{"compound": "[Fe(NH₂O)(H₂O)₅]2+ in water", "system": "octahedral, sextet, ligand bound by 1 O on N; ligand, in any protonation state: hydroxylamine", "method": "B3LYP-D4/C-PCM with 12 explicit outer waters", "remark": "a ligand is largely a radical, so the oxidation state is only formal", "mean bond length from Fe to the ligand's O on N [Å]": 2.126, "average iron–water bond length [Å]": 2.155, "nHB donated to outer-shell waters": 10, "number of H-bonds accepted by the solute from the outer waters": 4}